r²SCAN+rVV10 run on an antiparallel bilayer of MgCl2 on PtS2 in AbC BaC stacking, sites lettered from the bottom, anions in capitals, strained to a common lattice (remark: not checked against measurements) finished: valence band edge E_v relative to the upper vacuum level (at fractional position 0.25 along the line from Γ to K) = -6.522 eV, layer-resolved VBM weight (layer 1, numbered bottom to top) = 98 %, layer-resolved VBM weight (layer 2, numbered bottom to top) = 2 %, E_CBM − E_vac(top) at 0.46 of the way from Γ to M = -4.528 eV, proportion of the conduction-band-edge state localised in layer 1 from the bottom = 99 %, proportion of the conduction-band-edge state localised in layer 2 from the bottom = 1 %
rev-vdW-DF2 run on bilayer of GaSe-type GaInSe2 (Se-In-Ga-Se from the bottom) on ZrSe2 in AbC BccB stacking, stacking order: bottom → top, anions: uppercase, in-plane lattices: strained to match (remark: not checked against measurements) finished: valence band maximum with respect to the top-surface vacuum level = -5.641 eV, CBM energy referenced to the top-surface vacuum level = -5.051 eV
r²SCAN+rVV10 run on bilayer of WSiGeN4 (N-Si-N-W-N-Ge-N from the bottom) on WSiGeN4 (N-Ge-N-W-N-Si-N from the bottom) in AbBcBbA CbBaBbC stacking, stacking listed bottom to top, anions in uppercase (remark: not checked against measurements) finished: energy of the valence band top at the Gamma point measured from the vacuum level above = -5.526 eV, layer-resolved VBM weight (layer 1, numbered bottom to top) = 50 %, layer-resolved VBM weight (layer 2, numbered bottom to top) = 50 %, conduction band minimum at K relative to the top vacuum level = -3.748 eV, proportion of the conduction-band-edge state localised in layer 1 from the bottom = 50 %, proportion of the conduction-band-edge state localised in layer 2 from the bottom = 50 %
r²SCAN+rVV10 run on bilayer of GaSe-type Ga2SSe (S-Ga-Ga-Se from the bottom) on ZrS2 in AbC AbbA stacking, stacking order: bottom → top, anions: uppercase, in-plane lattices: strained to match (remark: not checked against measurements) finished: valence band edge E_v relative to the upper vacuum level (at fractional position 0.17 along the line from Γ to K) = -6.037 eV, layer-resolved VBM weight (layer 1, numbered bottom to top) = 12 %, layer-resolved VBM weight (layer 2, numbered bottom to top) = 88 %, CBM at M vs. vacuum (top surface) = -5.061 eV, proportion of the conduction-band-edge state localised in layer 1 from the bottom = 99 %, proportion of the conduction-band-edge state localised in layer 2 from the bottom = 1 %
r²SCAN+rVV10 run on bilayer of H-MoSTe (Te-Mo-S from the bottom) on H-MoSTe (S-Mo-Te from the bottom) in AbA BcB stacking, stacking listed bottom to top, anions in uppercase (remark: not checked against measurements) finished: energy of the valence band top at the Gamma point measured from the vacuum level above = -6.072 eV, layer-resolved VBM weight (layer 1, numbered bottom to top) = 39 %, layer-resolved VBM weight (layer 2, numbered bottom to top) = 61 %, CBM at 0.59 of Γ→K vs. vacuum (top surface) = -5.040 eV, proportion of the conduction-band-edge state localised in layer 1 from the bottom = 57 %, proportion of the conduction-band-edge state localised in layer 2 from the bottom = 43 %
DFT (LDA) run on 6L MoS2 with AbA-BcB-CaC-AbA-CaC-AbA stacking, stacking listed bottom to top, anions in uppercase (remark: not checked against measurements) finished: valence band maximum with respect to the top-surface vacuum level = -5.458 eV, CBM energy referenced to the top-surface vacuum level = -4.725 eV
DFT (LDA) run on 4-layer GaSe slab stacked AbbA BaaB AbbA BaaB from bottom to top, stacking listed bottom to top, anions in uppercase (remark: not checked against measurements) finished: valence band maximum with respect to the top-surface vacuum level = -5.359 eV, CBM energy referenced to the top-surface vacuum level = -4.150 eV
rev-vdW-DF2 with spin-orbit coupling run on ZrSSe stacked AbC AcB on a SnS2 layer, its S side down and Se side up (S-Zr-Se), stacking order: bottom → top, anions: uppercase, in-plane lattices: strained to match (remark: not checked against measurements) finished: energy of the valence band top at the Gamma point measured from the vacuum level above = -5.850 eV, layer-resolved VBM weight (layer 1, numbered bottom to top) = 0.00 %, layer-resolved VBM weight (layer 2, numbered bottom to top) = 100 %, CBM at M vs. vacuum (top surface) = -5.551 eV, proportion of the conduction-band-edge state localised in layer 1 from the bottom = 53 %, proportion of the conduction-band-edge state localised in layer 2 from the bottom = 47 %
DFT (LDA) run on α-In2Se3-like In2S3 homobilayer in AcBbA BcCaB registry (bottom layer tetrahedral side up, top layer tetrahedral side down), under a normal load of 2 GPa, stacking sequence read from the bottom, uppercase = anion (remark: not checked against measurements; a layer's own planes slip at some shifts, so it may keep its form only by symmetry) finished: valence band maximum with respect to the top-surface vacuum level = -7.185 eV, CBM energy referenced to the top-surface vacuum level = -6.247 eV
rev-vdW-DF2 run on ZrSSe stacked AbC BaC on a ZrSe2 layer, its S side down and Se side up (S-Zr-Se), stacking order: bottom → top, anions: uppercase, in-plane lattices: strained to match (remark: not checked against measurements) finished: valence band maximum with respect to the top-surface vacuum level = -5.764 eV, CBM energy referenced to the top-surface vacuum level = -5.451 eV
rev-vdW-DF2 with spin-orbit coupling run on bilayer of GaSe-type GaInS2 (S-Ga-In-S from the bottom) on GaSe-type GaInS2 (S-In-Ga-S from the bottom) in AbbA BccB stacking, stacking listed bottom to top, anions in uppercase (remark: not checked against measurements) finished: valence band edge E_v relative to the upper vacuum level (at fractional position 0.17 along the line from Γ to K) = -6.438 eV, layer-resolved VBM weight (layer 1, numbered bottom to top) = 50 %, layer-resolved VBM weight (layer 2, numbered bottom to top) = 50 %, energy of the conduction band bottom at the zone centre with the top-side vacuum level set to zero = -5.010 eV, proportion of the conduction-band-edge state localised in layer 1 from the bottom = 48 %, proportion of the conduction-band-edge state localised in layer 2 from the bottom = 52 %
r²SCAN+rVV10 run on a parallel bilayer of Sb2Te3 in AbCaB CaBcA stacking, sites lettered from the bottom, anions in capitals (remark: not checked against measurements) finished: valence band edge E_v relative to the upper vacuum level (at fractional position 0.04 along the line from Γ to K) = -4.843 eV, layer-resolved VBM weight (layer 1, numbered bottom to top) = 50 %, layer-resolved VBM weight (layer 2, numbered bottom to top) = 50 %, energy of the conduction band bottom at the zone centre with the top-side vacuum level set to zero = -4.241 eV, proportion of the conduction-band-edge state localised in layer 1 from the bottom = 50 %, proportion of the conduction-band-edge state localised in layer 2 from the bottom = 50 %
DFT (LDA) run on a 6-layer stack of WSe2 in AbA BcB AbA BcB CaC AbA stacking, sites lettered from the bottom, anions in capitals (remark: not checked against measurements) finished: valence band maximum with respect to the top-surface vacuum level = -5.161 eV, CBM energy referenced to the top-surface vacuum level = -4.244 eV
r²SCAN+rVV10 run on bilayer of GaSe-type Ga2SeTe (Se-Ga-Ga-Te from the bottom) on SnSe2 in AbC AccA stacking, stacking order: bottom → top, anions: uppercase, in-plane lattices: strained to match (remark: not checked against measurements) finished: energy of the valence band top at the Gamma point measured from the vacuum level above = -5.161 eV, layer-resolved VBM weight (layer 1, numbered bottom to top) = 0.00 %, layer-resolved VBM weight (layer 2, numbered bottom to top) = 100 %, CBM at M vs. vacuum (top surface) = -4.880 eV, proportion of the conduction-band-edge state localised in layer 1 from the bottom = 96 %, proportion of the conduction-band-edge state localised in layer 2 from the bottom = 4 %
DFT (LDA) run on a 6-layer stack of BN in Ab Bc Ca Bc Ca Bc stacking, sites lettered from the bottom, anions in capitals (remark: not checked against measurements) finished: valence band maximum with respect to the top-surface vacuum level = -5.989 eV, CBM energy referenced to the top-surface vacuum level = -1.979 eV
DFT-PBEsol run on an NbOI2-type monolayer of ZrOF2, relaxed from a polar start (remark: not checked against measurements; it has no polar well) finished: valence band maximum with respect to the top-surface vacuum level = -6.884 eV, CBM energy referenced to the top-surface vacuum level = -3.435 eV